Crystal; Case; Method; Remark; Transition-state energy relative to the separated reactants [eV]; Surface reaction barrier starting from the adsorbed state [eV]; Change in transition-state energy due to the inhibitor (inhibited − uninhibited, most favorable site on each) [eV]
amorphous HfO₂ surface with an OH density of 6.7 nm⁻²; "reaction O-H* + Hf(NMe2)4 → O-Hf(NMe2)3* + HNMe2 (Hf(NMe2)4 = tetrakis(dimethylamido)hafnium) at a full inhibitor layer of 1,2,4-triazole (bound by triazole + OH* → C2H2N3* + H2O; 4.2 per nm²), less one molecule per cell,, in-plane cell area 1.19 nm²"; optB88-vdW//r2SCAN+rVV10; "not checked against measurements; one patch of a glass that a learned potential made; the top may be a constrained point on the way into the layer"; -0.61; 0.75; 1.41